Ba2NdTaO6 [C2/m] by DFT-HSE06 (remark: 4f levels left out) -> calculated direct band gap 5.12 eV